DFT results

Calculations on hexagonal SnTa2MoS6 in P6322 with r2SCAN+rVV10 yield a cell volume per atom of 20.4 Å³/atom.
With DFT (r2SCAN), we obtain for hexagonal Na2MgSn in P63/mmc a ΔEf of -0.28 eV/atom.